Computed values

HSEsol predicts that Ag₂Na₃Te₁₀Tm₅ (P3̄m1, no. 164) (remark: 4f levels left out) has a theoretical minimum direct band gap of 2.26 eV.